Calculated properties

| formula | symmetry | case | functional | ΔH_f [eV per atom] |
|---|---|---|---|---|
| triclinic Ag4CuCd7In4Se15At | P1, No. 1 | - | HSEsol | -0.6 |
| GdTaO4 | P2/c | - | r²SCAN+rVV10 | -3.6 |
| monoclinic Bi3SbTeSe3S4 | Cm, No. 8 | - | vdW-DF-cx | -0.3 |
| tetragonal Ta2Ir8Si (tantalum iridium silicide) | P4/mmm, No. 123 | - | r2SCAN | -0.7 |
| tetragonal LiCuAl2S4 (lithium copper aluminum sulfide) | I-4, No. 82 | - | r2SCAN | -1.2 |
| orthorhombic Mg2Ta2Mo3N8 (magnesium tantalum molybdenum nitride) | Cmc2_1, No. 36 | - | PBEsol | -1.1 |
| cubic HgCd7Te8 (mercury cadmium telluride) | F-43m, No. 216 | - | HSE06+D3 | -0.4 |
| rhombohedral Li2AuSc2O4Cl | R-3m, No. 166 | - | r2SCAN | -2.6 |
| MgTi6Ru6Al2Bi2 | I-4m2 | - | PBEsol | -0.5 |
| tetragonal Ta4SiTe4 | P4/m, No. 83 | non-spin-polarized | r²SCAN+rVV10 | -0.6 |
| monoclinic BeZnP4 (beryllium zinc phosphide) | P2_1/c, No. 14 | - | r2SCAN | -0.4 |
| tetragonal SrPdF4 (strontium palladium fluoride) | I4/mcm, No. 140 | - | r2SCAN | -2.8 |